DFT results

r2SCAN predicts that an O atom (bonded to 1 In, 1 Ga and 2 Zn; 3.00 Å from the defect) at an O vacancy (charge +2; the missing O was bonded to 1 In, 1 Ga and 2 Zn; nearest metals Zn at 2.4 Å, In at 2.5 Å, Zn at 2.7 Å, Zn at 2.9 Å and Ga at 3.0 Å) in non-crystalline In–Ga–Zn oxide with [In]:[Ga]:[Zn] = 1:1:2 (remark: not checked against measurements; a learned potential made the glass; includes a lasting rearrangement of the glass; without the cell's charged background, about 0.2 eV higher per unit of positive charge; with the core hole its sign may differ) has an initial-state O 1s binding-energy shift (relative to its element's mean in the defect-free film) of -0.27 eV and an initial-state O 1s binding-energy shift (relative to the same atom without the defect) of 0.45 eV. r2SCAN predicts that an O atom (bonded to 3 In; 1.78 Å from the defect) at interstitial H (charge -1; as a hydroxyl; nearest metals In at 2.9 Å, In at 2.9 Å, In at 2.9 Å, In at 3.0 Å and In at 3.0 Å) in a-In<sub>2</sub>O<sub>3</sub> (remark: not checked against measurements; a learned potential made the glass; it may ionize in a larger cell; metals trap two of the electrons, and in HSE06 such forms are almost never as stable as charge +1; includes a lasting rearrangement of the glass; without the cell's charged background, about 0.2 eV higher per unit of positive charge; with the core hole its sign may differ) has an initial-state O 1s binding-energy shift (relative to its element's mean in the defect-free film) of 0.05 eV and an initial-state O 1s binding-energy shift (relative to the same atom without the defect) of 0.17 eV. r2SCAN predicts that an O atom (bonded to 1 In and 3 Zn; 3.57 Å from the defect) at interstitial H (charge -1; as a hydroxyl; nearest metals Ga at 2.4 Å, Ga at 2.4 Å, Zn at 2.6 Å, Zn at 3.1 Å and Zn at 3.1 Å) in a-InGaZnO<sub>4</sub> (remark: not checked against measurements; a learned potential made the glass; metals trap two of the electrons, and in HSE06 such forms are almost never as stable as charge +1; includes a lasting rearrangement of the glass; without the cell's charged background, about 0.2 eV higher per unit of positive charge; with the core hole its sign may differ) has an initial-state O 1s binding-energy shift (relative to its element's mean in the defect-free film) of 0.19 eV and an initial-state O 1s binding-energy shift (relative to the same atom without the defect) of 0.08 eV. r2SCAN predicts that an O atom (bonded to 2 In and 1 Ga; 1.63 Å from the defect) at an O vacancy holding two H (charge +2; as one H on metal and a hydroxyl; the missing O was bonded to 3 In; nearest metals In at 2.0 Å, In at 2.3 Å, In at 2.6 Å, In at 2.9 Å and In at 3.3 Å) in amorphous In-Ga-Zn oxide (In:Ga:Zn = 5:1:6) (remark: not checked against measurements; a learned potential made the glass; without the cell's charged background, about 0.2 eV higher per unit of positive charge; with the core hole its sign may differ) has an initial-state O 1s binding-energy shift (relative to its element's mean in the defect-free film) of 0.55 eV and an initial-state O 1s binding-energy shift (relative to the same atom without the defect) of 0.81 eV. r2SCAN gives an O atom (bonded to 1 Ga and 2 Zn; 3.55 Å from the defect) at interstitial H (charge -1; as a hydroxyl; nearest metals Ga at 2.3 Å, Zn at 2.5 Å, Zn at 2.8 Å, Zn at 2.9 Å and Zn at 3.0 Å) in amorphous Ga-Zn oxide (Ga:Zn = 1:1) (remark: not checked against measurements; a learned potential made the glass; metals trap two of the electrons, and in HSE06 such forms are almost never as stable as charge +1; includes a lasting rearrangement of the glass; without the cell's charged background, about 0.2 eV higher per unit of positive charge; with the core hole its sign may differ) an initial-state O 1s binding-energy shift (relative to its element's mean in the defect-free film) of -0.47 eV and an initial-state O 1s binding-energy shift (relative to the same atom without the defect) of 0.07 eV. r2SCAN gives an O atom (bonded to 2 In and 1 Zn; 3.91 Å from the defect) at interstitial H (charge -1; as H on metal; nearest metals Zn at 1.7 Å, In at 2.0 Å, Ga at 2.9 Å, Zn at 2.9 Å and Zn at 3.2 Å) in non-crystalline In–Ga–Zn oxide with [In]:[Ga]:[Zn] = 3:1:2 (remark: not checked against measurements; a learned potential made the glass; usually not the lowest form at this charge; without the cell's charged background, about 0.2 eV higher per unit of positive charge; with the core hole its sign may differ) an initial-state O 1s binding-energy shift (relative to its element's mean in the defect-free film) of -0.40 eV and an initial-state O 1s binding-energy shift (relative to the same atom without the defect) of 0.01 eV. r2SCAN predicts that an O atom (bonded to 3 In; 2.62 Å from the defect) at interstitial H (charge -1; as H on metal; nearest metals In at 1.9 Å, In at 2.1 Å, In at 2.9 Å, In at 3.2 Å and In at 3.7 Å) in non-crystalline In–Ga–Zn oxide with [In]:[Ga]:[Zn] = 3:1:1 (remark: not checked against measurements; a learned potential made the glass; usually not the lowest form at this charge; includes a lasting rearrangement of the glass; without the cell's charged background, about 0.2 eV higher per unit of positive charge; with the core hole its sign may differ) has an initial-state O 1s binding-energy shift (relative to its element's mean in the defect-free film) of -0.47 eV and an initial-state O 1s binding-energy shift (relative to the same atom without the defect) of -0.35 eV. r2SCAN gives an O atom (bonded to 3 Ga and 1 Zn; 2.96 Å from the defect) at interstitial H (charge +1; as a hydroxyl; nearest metals Ga at 2.4 Å, Ga at 2.5 Å, Zn at 2.8 Å, Zn at 2.9 Å and Zn at 3.3 Å) in non-crystalline Ga-Zn oxide of metal composition Ga:Zn = 2:1 (remark: not checked against measurements; a learned potential made the glass; includes a lasting rearrangement of the glass; without the cell's charged background, about 0.2 eV higher per unit of positive charge; with the core hole its sign may differ) an initial-state O 1s binding-energy shift (relative to its element's mean in the defect-free film) of -0.08 eV and an initial-state O 1s binding-energy shift (relative to the same atom without the defect) of 0.41 eV. r2SCAN predicts that an O atom (of a hydroxyl; neighbours In at 2.29 Å (which has 6 O), In at 2.34 Å (6 O), In at 2.43 Å (6 O); H at 0.974 Å; 0.97 Å from the defect) at interstitial H (charge +1; as a hydroxyl; nearest metals In at 2.6 Å, In at 2.7 Å, In at 2.7 Å, Ga at 2.9 Å and In at 3.0 Å) in non-crystalline In–Ga–Zn oxide with [In]:[Ga]:[Zn] = 10:1:1 (remark: not checked against measurements; a learned potential made the glass; without the cell's charged background, about 0.2 eV higher per unit of positive charge; with the core hole its sign may differ) has an initial-state O 1s binding-energy shift (relative to its element's mean in the defect-free film) of 0.92 eV and an initial-state O 1s binding-energy shift (relative to the same atom without the defect) of 1.64 eV. r2SCAN predicts that an O atom (bonded to 2 In and 2 Zn; 2.57 Å from the defect) at an O vacancy holding one H (charge +1; as H on metal; the missing O was bonded to 2 In and 2 Zn; nearest metals Zn at 1.8 Å, Zn at 1.9 Å, In at 2.0 Å, In at 2.6 Å and In at 3.7 Å) in non-crystalline In–Ga–Zn oxide with [In]:[Ga]:[Zn] = 4:2:3 (remark: not checked against measurements; a learned potential made the glass; without the cell's charged background, about 0.2 eV higher per unit of positive charge; with the core hole its sign may differ) has an initial-state O 1s binding-energy shift (relative to its element's mean in the defect-free film) of -0.16 eV and an initial-state O 1s binding-energy shift (relative to the same atom without the defect) of 0.41 eV. r2SCAN gives an O atom (bonded to 2 In and 1 Ga; 2.91 Å from the defect) at an O vacancy (charge 0; the missing O was bonded to 1 In, 1 Ga and 1 Zn; nearest metals Ga at 1.5 Å, In at 1.9 Å, Zn at 2.5 Å, Ga at 3.4 Å and Zn at 3.5 Å) in non-crystalline In–Ga–Zn oxide with [In]:[Ga]:[Zn] = 2:1:1 (remark: not checked against measurements; a learned potential made the glass; with the core hole its sign may differ) an initial-state O 1s binding-energy shift (relative to its element's mean in the defect-free film) of -0.14 eV and an initial-state O 1s binding-energy shift (relative to the same atom without the defect) of -0.23 eV. r2SCAN predicts that an O atom (bonded to 2 In and 1 Ga; 3.86 Å from the defect) at an O vacancy (charge 0; the missing O was bonded to 2 In, 1 Ga and 1 Zn; nearest metals Ga at 1.6 Å, In at 1.7 Å, Zn at 2.1 Å, In at 2.5 Å and In at 3.5 Å) in non-crystalline In–Ga–Zn oxide with [In]:[Ga]:[Zn] = 2:3:1 (remark: not checked against measurements; a learned potential made the glass; with the core hole its sign may differ) has an initial-state O 1s binding-energy shift (relative to its element's mean in the defect-free film) of -0.10 eV and an initial-state O 1s binding-energy shift (relative to the same atom without the defect) of -0.13 eV. r2SCAN gives an O atom (bonded to 2 In and 2 Zn; to 2 In and 1 Zn without the defect; 3.62 Å from the defect) at an O vacancy holding one H (charge -1; as H on metal; the missing O was bonded to 1 In and 2 Ga; nearest metals Zn at 1.7 Å, In at 1.8 Å, In at 2.3 Å, In at 2.4 Å and Ga at 3.5 Å) in non-crystalline In–Ga–Zn oxide with [In]:[Ga]:[Zn] = 4:1:1 (remark: not checked against measurements; a learned potential made the glass; metals trap two of the electrons, and in HSE06 such forms are almost never as stable as charge +1; without the cell's charged background, about 0.2 eV higher per unit of positive charge; with the core hole its sign may differ) an initial-state O 1s binding-energy shift (relative to its element's mean in the defect-free film) of 0.13 eV and an initial-state O 1s binding-energy shift (relative to the same atom without the defect) of 0.09 eV. r2SCAN gives an O atom (bonded to 3 Ga; 2.65 Å from the defect) (the 2nd highest in shift of 3 such) at an O vacancy holding two H (charge +2; as one H on metal and a hydroxyl; the missing O was bonded to 3 Ga; nearest metals Ga at 1.8 Å, Ga at 1.9 Å, Ga at 2.4 Å, Ga at 3.1 Å and Ga at 3.5 Å) in a-Ga<sub>2</sub>O<sub>3</sub> (remark: not checked against measurements; a learned potential made the glass; without the cell's charged background, about 0.2 eV higher per unit of positive charge; with the core hole its sign may differ) an initial-state O 1s binding-energy shift (relative to its element's mean in the defect-free film) of -0.27 eV and an initial-state O 1s binding-energy shift (relative to the same atom without the defect) of 0.38 eV. r2SCAN predicts that an O atom (bonded to 2 In and 1 Zn; 3.55 Å from the defect) at an O vacancy holding one H (charge +1; as H on metal; the missing O was bonded to 3 In and 1 Zn; nearest metals Zn at 2.0 Å, In at 2.2 Å, In at 2.2 Å, In at 2.7 Å and Zn at 3.3 Å) in non-crystalline In-Zn oxide of metal composition In:Zn = 1:1 (remark: not checked against measurements; a learned potential made the glass; without the cell's charged background, about 0.2 eV higher per unit of positive charge; with the core hole its sign may differ) has an initial-state O 1s binding-energy shift (relative to its element's mean in the defect-free film) of -0.47 eV and an initial-state O 1s binding-energy shift (relative to the same atom without the defect) of 0.06 eV. r2SCAN gives an O atom (bonded to 2 In and 1 Ga; 1.88 Å from the defect) at interstitial H (charge -1; as a hydroxyl; nearest metals Zn at 2.5 Å, In at 2.7 Å, In at 2.8 Å, Ga at 2.9 Å and Zn at 2.9 Å) in amorphous In-Ga-Zn oxide (In:Ga:Zn = 2:2:1) (remark: not checked against measurements; a learned potential made the glass; it may ionize in a larger cell; metals trap two of the electrons, and in HSE06 such forms are almost never as stable as charge +1; includes a lasting rearrangement of the glass; without the cell's charged background, about 0.2 eV higher per unit of positive charge; with the core hole its sign may differ) an initial-state O 1s binding-energy shift (relative to its element's mean in the defect-free film) of 0.03 eV and an initial-state O 1s binding-energy shift (relative to the same atom without the defect) of 0.31 eV. r2SCAN gives an O atom (bonded to 1 In and 3 Zn; 2.64 Å from the defect) at interstitial H (charge -1; as a hydroxyl; nearest metals Zn at 2.2 Å, Zn at 2.3 Å, In at 2.5 Å, In at 2.6 Å and In at 2.6 Å) in non-crystalline In-Zn oxide of metal composition In:Zn = 1:3 (remark: not checked against measurements; a learned potential made the glass; it may ionize in a larger cell; metals trap two of the electrons, and in HSE06 such forms are almost never as stable as charge +1; includes a lasting rearrangement of the glass; without the cell's charged background, about 0.2 eV higher per unit of positive charge; with the core hole its sign may differ) an initial-state O 1s binding-energy shift (relative to its element's mean in the defect-free film) of 0.28 eV and an initial-state O 1s binding-energy shift (relative to the same atom without the defect) of -0.26 eV. r2SCAN gives an O atom (bonded to 3 Ga; 2.09 Å from the defect) at an O vacancy holding one H (charge -1; as H on metal; the missing O was bonded to 1 Ga and 3 Zn; nearest metals Ga at 1.6 Å, Zn at 1.6 Å, Ga at 2.0 Å, Ga at 3.2 Å and Ga at 3.3 Å) in amorphous In-Ga-Zn oxide (In:Ga:Zn = 1:3:2) (remark: not checked against measurements; a learned potential made the glass; it may ionize in a larger cell; metals trap two of the electrons, and in HSE06 such forms are almost never as stable as charge +1; without the cell's charged background, about 0.2 eV higher per unit of positive charge; with the core hole its sign may differ) an initial-state O 1s binding-energy shift (relative to its element's mean in the defect-free film) of 0.35 eV and an initial-state O 1s binding-energy shift (relative to the same atom without the defect) of -0.07 eV. r2SCAN predicts that an O atom (bonded to 2 In and 1 Ga; 3.93 Å from the defect) at interstitial H (charge -1; as a hydroxyl; nearest metals Zn at 2.3 Å, Zn at 2.4 Å, Ga at 2.5 Å, In at 2.7 Å and In at 3.0 Å) in non-crystalline In–Ga–Zn oxide with [In]:[Ga]:[Zn] = 1:2:1 (remark: not checked against measurements; a learned potential made the glass; metals trap two of the electrons, and in HSE06 such forms are almost never as stable as charge +1; without the cell's charged background, about 0.2 eV higher per unit of positive charge; with the core hole its sign may differ) has an initial-state O 1s binding-energy shift (relative to its element's mean in the defect-free film) of -0.64 eV and an initial-state O 1s binding-energy shift (relative to the same atom without the defect) of -0.21 eV. r2SCAN predicts that an O atom (bonded to 4 Ga; 2.32 Å from the defect) at interstitial H (charge -1; as a hydroxyl; nearest metals Ga at 2.4 Å, Ga at 2.4 Å, Ga at 2.4 Å, Ga at 2.5 Å and Ga at 2.8 Å) in non-crystalline In–Ga–Zn oxide with [In]:[Ga]:[Zn] = 1:4:1 (remark: not checked against measurements; a learned potential made the glass; it may ionize in a larger cell; metals trap two of the electrons, and in HSE06 such forms are almost never as stable as charge +1; without the cell's charged background, about 0.2 eV higher per unit of positive charge; with the core hole its sign may differ) has an initial-state O 1s binding-energy shift (relative to its element's mean in the defect-free film) of -0.71 eV and an initial-state O 1s binding-energy shift (relative to the same atom without the defect) of -0.37 eV. r2SCAN gives an O atom (bonded to 3 Ga; 1.97 Å from the defect) at interstitial H (charge +1; as a hydroxyl; nearest metals Ga at 2.4 Å, Ga at 2.4 Å, Ga at 2.7 Å, Ga at 2.8 Å and Ga at 3.0 Å) in amorphous In-Ga oxide (In:Ga = 1:2) (remark: not checked against measurements; a learned potential made the glass; includes a lasting rearrangement of the glass; without the cell's charged background, about 0.2 eV higher per unit of positive charge; with the core hole its sign may differ) an initial-state O 1s binding-energy shift (relative to its element's mean in the defect-free film) of 0.79 eV and an initial-state O 1s binding-energy shift (relative to the same atom without the defect) of 0.16 eV.